{"formula": "BaAgCu2", "sg": "R-3m", "xc": "PET-OMat-S (machine-learned potential)", "energy of formation [eV per atom]": -0.07}